Calculated properties

HSE06 ΔSCF on r2SCAN+rVV10 geometries predicts that a W atom (in C12H30N4W; bonded to 4 N, and to 2 O of the surface) of reacted W(NtBu)2(NMe2)2 (turned into C12H31N4OW (with OH from the slab, on Hf and O)) on monoclinic HfO2(-111) hydroxylated to 2.3 bridged and 2.3 terminal OH groups/nm² (coverage 0.57 per nm²) (remark: its lab check passed, but had no case like this; its calibration, in a metal, may not carry over; other products may be lower; less sure for a transition metal in a compound) has a binding energy Eb of the tungsten 4f7/2 level with respect to the vacuum level of the surface without adsorbates (calibrated to one measured line) of 38.71 eV.
PBEsol ΔSCF on r2SCAN+rVV10 geometries predicts that a W atom (bonded to 5 Cl, and to Co and 2 Si of the surface) of intact adsorbed WCl5 on clean CoSi2(111) surface with Si–Co–Si trilayer termination (coverage 0.91 per nm²) (remark: its lab check passed, but had no case like this; may be in another magnetic state; its calibration, in a metal, may not carry over; at best metastable, as a reacted form is lower; less sure for a transition metal in a compound) has a W 4f7/2 binding energy (referenced to the Fermi level, calibrated to one measured line) of 32.02 eV.
RPBE ΔSCF on r2SCAN+rVV10 geometries predicts that a surface W atom (bonded to 10 W, and to Si of the adsorbate; 0.1 Å above the adsorbate-free surface's top heavy atom) beside the adsorbed product of the step SiH3(NiPr2) → SiH3* + NiPr2* on clean W(110) (coverage 0.88 per nm²) (remark: its lab check passed, but had no case like this; the product may have lower forms) has a W 4f7/2 binding energy (referenced to the Fermi level, calibrated to one measured line) of 31.08 eV and a tungsten 4f7/2 core-electron binding energy shift (ΔCEBE) from the same level in the substrate of -0.31 eV.
HSE06 ΔSCF gives an added W atom (bonded to 6 O at 1.78 to 2.28 Å; 6.7 Å into the amorphous InGaZnO4 from the interface) at W on Ga's site with added H (charge +4; 6.7 Å into the amorphous InGaZnO4 from the interface) in a stack of amorphous Al2O3 film on amorphous InGaZnO4 (remark: atoms' shifts narrowly missed their lab check; one small model of the interface; includes a wider rearrangement of the stack) a W 4f7/2 core-level binding energy referenced to the a-InGaZnO4 VBM (calibrated against one experimental line) of 33.75 eV.
PBEsol ΔSCF on r2SCAN+rVV10 geometries predicts that a W atom (in F5W; bonded to 5 F, and to O of the surface) of the adsorbed product of the step O-H* + WF6 → O-WF5* + HF on hydroxylated bixbyite In2O3(111) surface with 3.4 bridging OH groups per nm² (coverage 0.56 per nm²) (remark: its lab check passed, but had no case like this; its calibration, in a metal, may not carry over; the product may have lower forms; less sure, as electrons probably drifted into a level that the hole pulls down; functionals disagree widely; less sure for a transition metal in a compound) has a binding energy Eb of the tungsten 4f7/2 level with respect to the vacuum level of the surface without adsorbates (calibrated to one measured line) of 40.60 eV.
LAK ΔSCF on r2SCAN geometries gives a W atom (bonded to 1 H at 1.79 Å, 1 O at 2.27 Å and 7 W at 2.64 to 3.28 Å; bonded to the added H; in the electrode's outer plane that the polarization points towards) at interstitial H (1.4 Å outside the electrode's outer plane that the polarization points towards) in a stack of o-phase Hf0.5Zr0.5O2 with W(001) top and bottom electrodes (remark: atoms' shifts narrowly missed their lab check; one small model of the interface) a W 4f7/2 BE (vs. EF, calibrated to one measured line) of 30.84 eV and a W 4f CLS vs. the average BE in the defect-free electrode interior of -0.17 eV.
HSE06 ΔSCF on r2SCAN+rVV10 geometries gives a W atom (in F5W; bonded to 5 F, and to O of the surface) of the adsorbed product of the step O-H* + WF6 → O-WF5* + HF on α-quartz-type SiO2(10-10) with a vicinal silanol density of 7.6 per nm² (coverage 0.76 per nm²) (remark: its lab check passed, but had no case like this; its calibration, in a metal, may not carry over; the product may have lower forms; less sure, as electrons probably drifted into a level that the hole pulls down; functionals disagree widely; less sure for a transition metal in a compound) a binding energy Eb of the tungsten 4f7/2 level with respect to the vacuum level of the surface without adsorbates (calibrated to one measured line) of 44.60 eV.
r2SCAN ΔSCF on r2SCAN+rVV10 geometries predicts that a W atom (in C5O5W; bonded to 5 C, and to Ti of the surface) of the adsorbed product of the step W(CO)6 → W(CO)5* + CO* on pristine TiN(100) (coverage 0.86 per nm²) (remark: its lab check passed, but had no case like this; the program warned about the relaxation's electronic state; its calibration, in a metal, may not carry over; the product may have lower forms; less sure for a transition metal in a compound) has a W 4f7/2 binding energy (referenced to the Fermi level, calibrated to one measured line) of 31.32 eV.
HSE06 ΔSCF on r2SCAN+rVV10 geometries gives a W atom (bonded to 6 F, and to As of the surface) of intact adsorbed WF6 on bare GaAs(110) (coverage 0.74 per nm²) (remark: its lab check passed, but had no case like this; its calibration, in a metal, may not carry over; less sure, as electrons probably drifted into a level that the hole pulls down; less sure for a transition metal in a compound) a binding energy Eb of the tungsten 4f7/2 level with respect to the vacuum level of the surface without adsorbates (calibrated to one measured line) of 41.50 eV.
RPBE ΔSCF on r2SCAN+rVV10 geometries gives a W atom (in Cl4W; bonded to 4 Cl, and to 3 Ru of the surface) of reacted WCl6 (split into Cl4W (on Ru) and 2 × Cl (on Ru)) on clean Ru(0001) (coverage 0.99 per nm²) (remark: its lab check passed, but had no case like this; its calibration, in a metal, may not carry over; other products may be lower; less sure for a transition metal in a compound) a W 4f7/2 binding energy (referenced to the Fermi level, calibrated to one measured line) of 32.16 eV.
PBEsol ΔSCF on r2SCAN+rVV10 geometries gives a W atom (bonded to 6 F, and to N of the surface) of intact adsorbed WF6 on (10-10)-oriented AlN whose outermost Al atoms each carry one NH2 and whose outermost N atoms each carry one H (coverage 1.08 per nm²) (remark: its lab check passed, but had no case like this; its calibration, in a metal, may not carry over; at best metastable, as a reacted form is lower; a bond of the surface opens; less sure, as electrons probably drifted into a level that the hole pulls down; less sure for a transition metal in a compound) a binding energy Eb of the tungsten 4f7/2 level with respect to the vacuum level of the surface without adsorbates (calibrated to one measured line) of 39.95 eV.
PBEsol ΔSCF on r2SCAN geometries predicts that a W atom (bonded to 3 O at 2.07 to 2.29 Å and 6 W at 2.71 to 3.31 Å; bonded to the added O; in the electrode's outer plane) at interstitial O (1.3 Å outside the electrode's outer plane) in a stack of W(110)/a-HfO2/W(110) (+6.2 O/nm²) (remark: atoms' shifts narrowly missed their lab check; one small model of the interface; the stack has a lower, rebuilt form; includes a wider rearrangement of the stack) has a W 4f7/2 BE (vs. EF, calibrated to one measured line) of 31.76 eV, a W 4f CLS vs. the average BE in the defect-free electrode interior of 0.63 eV, an initial-state component of the W 4f binding-energy shift, referenced to the average peak position inside the electrode in the defect-free structure of 0.73 eV and a W 4f CLS, final-state part (ref. electrode interior mean, no defect) of -0.10 eV.